Simulation summary

Crystal, Symmetry, Functional, Remark, Result
HgZnBeTe3, #9, GLLB-SC, -, directionally averaged hole effective mass (harmonic mean) 0.279 m₀
PtSrO3, #182, r²SCAN+D3(BJ), -, directionally averaged hole effective mass (harmonic mean) 2.187 m₀; maximum zone-centre phonon frequency ω_max of the modelled cell 636.1 cm-1
BaSr3Bi2In2S10, Cm, PBEsol, -, directionally averaged hole effective mass (harmonic mean) 0.720 m₀; isotropic shear modulus μ (Hill approximation) 23.88 GPa; VRH-averaged elastic modulus E 61.14 GPa; maximum zone-centre phonon frequency ω_max of the modelled cell 346.7 cm-1; ΔE_mix vs. Cmc21 Ba2BiInS5 and Cmc21 Sr2BiInS5 1.146 meV/atom; νH 0.280
MgZnHg2SeTe3, Pmm2, r2SCAN, -, directionally averaged hole effective mass (harmonic mean) 0.148 m₀
RbCsPtC2, P3m1, r2SCAN, doubtful, directionally averaged hole effective mass (harmonic mean) 0.361 m₀
Cs3RbH4Se4, P1, r2SCAN, -, directionally averaged hole effective mass (harmonic mean) 1.031 m₀; isotropic shear modulus μ (Hill approximation) 4.00 GPa; VRH-averaged elastic modulus E 10.62 GPa; maximum zone-centre phonon frequency ω_max of the modelled cell 2368 cm-1; ΔE_mix vs. P-1 CsHSe and P-1 RbHSe 3.711 meV/atom; νH 0.328
ordered ZnSnS1.5Se0.5, #8, r2SCAN, doubtful: it relaxed to a cell whose proportions differ from the given one's by over 8%, directionally averaged hole effective mass (harmonic mean) 0.853 m₀; isotropic shear modulus μ (Hill approximation) 9.48 GPa; VRH-averaged elastic modulus E 23.56 GPa; νH 0.242; longitudinal sound velocity vl (polycrystalline) 2.596 km s⁻¹
PtSnZrS6, #156, rVV10, -, directionally averaged hole effective mass (harmonic mean) 1.342 m₀; isotropic shear modulus μ (Hill approximation) 25.65 GPa; VRH-averaged elastic modulus E 64.14 GPa; elastic modulus C11 142.7 GPa; elastic modulus C12 37.24 GPa